Computed values

a-InGaZnO4 (cooling rate 3 K/ps), 16 O atoms (those within 4 Å of the defect) at an O vacancy holding two H (charge 0; as two H on metals; the missing O was bonded to 1 In, 1 Ga and 2 Zn; nearest metals Ga at 1.9 Å, Zn at 2.2 Å, In at 2.4 Å, Zn at 2.5 Å and Ga at 3.5 Å) by r²SCAN (remark: not checked against measurements; a learned potential made the glass) -> average initial-state O 1s core-level binding energy shift relative to the same atoms in the defect-free structure -0.06 eV
Si, aluminum–vacancy pair (VSi–AlSi), charge +1 by r²SCAN (remark: such values missed their lab check; HSE06 may give another structure; one k-point can split like atoms by about 0.3 eV; the frozen core may make Si's shifts 10 to 20% too large) -> initial-state Si 2p binding-energy shift from the perfect crystal (mean over 3 atoms 2.8 Å from the defect's centre, the 4th highest in value of 4 sorts there) 0.38 eV, initial-state chemical shift of the silicon 2p binding energy, referenced to the perfect host, for the atom with the 3rd highest value among 4 distinct kinds located 2.8 Å from the centre of the defect 0.43 eV, initial-state Si 2p core-level binding energy shift relative to the pristine crystal for an atom 2.8 Å from the defect center (2nd highest value among 4 inequivalent site types at that distance) 0.50 eV, silicon 2p initial-state core-level shift (CLS) in binding energy with respect to the pristine crystal, for the one atom with the highest value among 4 inequivalent types 2.8 Å from the center of the defect 0.57 eV, initial-state Si 2p core-level binding-energy shift relative to the perfect crystal, averaged over 3 atoms 4.0 Å from the defect center 0.15 eV, initial-state Si 2p core-level binding-energy shift relative to the perfect crystal, averaged over 6 atoms 4.7 Å from the defect center 0.28 eV
RuH/RuSi(110) (CsCl-type, Ru/Si-terminated) by RPBE//rev-vdW-DF2 (remark: the same calculation in rev-vdW-DF2 missed its lab check) -> ΔE_form with Ru(s) and H2(g) as reference states 1.31 eV
GaN, interstitial tungsten atom (W_i), net spin 1 μB at charge +3 and 2 μB at charge +2, in a metastable form at charge +3 by DD-r²SCAN -> generalised configuration coordinate offset ΔQ between the +3 and +2 charge states 1.99 amu^½ Å, max. atomic displacement, +3/+2 0.11 Å
gaseous tBuSH, name: tert-butanethiol by ωB97X-D3(BJ) -> carbon–hydrogen bond length 1.102 Å, C–C bond length 1.533 Å, carbon–sulfur bond length 1.832 Å, sulfur–hydrogen bond length 1.343 Å
a-TiO2 with an OH site density of 4.1 sites/nm², reaction C4H9S* + H* → BuSH at a full inhibitor layer of butanethiol (bound by BuSH + OH* → C4H9S* + H2O; 2.7 per nm²), 1.46 nm² cell by transition-state theory on rev-vdW-DF2//r²SCAN+rVV10 (remark: r2SCAN+rVV10 missed its lab check on layers' densities and losses; a higher saddle may lie on the way; one patch of a glass that a learned potential made; the loss may only thin the layer; the reference surface relaxed to a lower form) -> lg(r_net / s⁻¹) per site, competing pathways excluded, T = 150 °C 4.8, lg(r_net / s⁻¹) per site, competing pathways excluded, T = 250 °C 6.3, lg(r_net / s⁻¹) per site, competing pathways excluded, T = 350 °C 7.3, lg(r_net / s⁻¹) per site, competing pathways excluded, T = 450 °C 8.1
fragmentation of surface-bound Al(N(CH3)2)(acac) into Al(N(CH3)2) and acetylacetonate adsorbates on IrAl(110) terminated by aluminum and iridium, acac: acetylacetonate by r²SCAN+rVV10//rev-vdW-DF2 (remark: this method puts whole depositions too far uphill) -> ΔE of reaction with adsorbates at infinite separation 1.02 eV
in-plane V_Te–V_Te complex in freestanding single-layer GaTe by rev-vdW-DF2 (remark: the same atoms are lower as another defect; such values missed their lab check) -> (2+/+) CTL above the VBM -0.30 eV, (2+/+) CTL below the CBM 1.76 eV, defect level ε(+2/+1) with respect to the vacuum level -5.80 eV
a-SiO2 with an OH site density of 4.1 sites/nm², dichlorodimethylsilane adsorbed, 1.45 nm² cell by transition-state theory on optB88-vdW//r²SCAN+rVV10 (remark: not checked against measurements; one patch of a glass that a learned potential made; the slab has a lower form) -> Arrhenius activation energy for molecular desorption (250 °C) 0.88 eV, decadic logarithm of the molecular desorption rate constant in s⁻¹ at 150 °C 5.8, decadic logarithm of the molecular desorption rate constant in s⁻¹ at 250 °C 7.8, decadic logarithm of the molecular desorption rate constant in s⁻¹ at 350 °C 9.2, decadic logarithm of the molecular desorption rate constant in s⁻¹ at 450 °C 10.1
non-crystalline In–Ga–Zn oxide with [In]:[Ga]:[Zn] = 5:1:6, In atom (neighbours O at 2.08, 2.13, 2.18, 2.26, 2.28 and 2.44 Å; nearest metal In at 3.17 Å; 1.74 Å from the defect) at an O vacancy (charge +2; the missing O was bonded to 4 In; nearest metals In at 1.7 Å, In at 2.1 Å, In at 2.3 Å, In at 2.5 Å and Zn at 3.2 Å) by LAK ΔSCF on r²SCAN geometries (remark: not checked against measurements; a learned potential made the glass; includes a lasting rearrangement of the glass; without the cell's charged background, about 0.2 eV higher per unit of positive charge) -> In 3d XPS binding energy shift vs. the mean over In atoms in the defect-free film 0.22 eV
clean TiN(100) slab, etch step HCl(g) → Cl (on 1 Ti) + H (on 1 N) (HCl splitting its H-Cl bond, starting over Ti and N), 1.16 nm² cell by RPBE//r²SCAN+rVV10 (remark: not checked against measurements; its electronic state is in doubt) -> energy of reaction, separated reactants to product -0.77 eV
the reaction cyclo[CCCH2CH2CCCH2CH]* + O* → cyclo[CCCH2CHCCCHCH2]* + OH* on Ir(211) by harmonic transition-state theory on r²SCAN+rVV10//rev-vdW-DF2 (remark: the same calculation in rev-vdW-DF2 missed its lab check on barriers) -> log10 of the forward rate coefficient in s⁻¹ per surface site at 200 °C, for unit coverages of the reactants -4.1, log10 of the forward rate coefficient in s⁻¹ per surface site at 300 °C, for unit coverages of the reactants -1.1, log10 of the forward rate coefficient in s⁻¹ per surface site at 400 °C, for unit coverages of the reactants 1.1, log10 of the reverse rate coefficient in s⁻¹ per surface site at 300 °C, for unit coverages of the reacting species -1.0
an isolated pair of neutral Fe and Ru atoms, lowest electronic state found, relative to the separate atoms by scalar-relativistic r²SCAN (remark: not checked against measurements) -> two-body interaction energy at 1.2 Å separation 33.69 eV, two-body interaction energy at 1.3 Å separation 18.41 eV, two-body interaction energy at 1.4 Å separation 9.566 eV, two-body interaction energy at 1.5 Å separation 4.561 eV, two-body interaction energy at 1.6 Å separation 1.293 eV, two-body interaction energy at 1.8 Å separation -1.448 eV
α-Al2O3, interstitial copper atom (Cu_i), charge 0, spin 1/2, about C1 symmetry, nucleus: O with 4 Al at 1.89 to 2.03 Å and 1 Cu at 2.33 Å, 3.7 Å from the atom with the most spin by DD-PBE0 on HSE06 geometries (remark: this charge is never the stable one) -> a_iso(¹⁷O) -20.3 MHz, anisotropic part b of the ¹⁷O hyperfine interaction (A∥ = a_iso + 2b) -1.56 MHz, nuclear quadrupole coupling constant of ¹⁷O 2.14 MHz, site spin magnetisation (Voronoi-cell integration) 0.013 electrons
C2H6 adsorbed on the clean Ru(0001) surface, coverage 0.99 per nm², intact by r²SCAN+rVV10 -> slab deformation energy 0.01 eV, adsorbate distortion energy 0.03 eV, interaction energy (E_int) of the distorted fragments, adsorbate and surface -0.42 eV, nonlocal correlation contribution to the adsorption energy (dispersion) -0.26 eV
inward diffusion of N at the Si-terminated MnP-type RhSi(011) surface, axes b < a < c, 1.3 N atoms/nm², from its most stable site on the surface to that up to 2.15 Å deep by BEEF-vdW on rescaled rev-vdW-DF2 geometries (remark: not checked against measurements) -> energy barrier for the entire pathway, neglecting zero-point vibrational energy 1.59 eV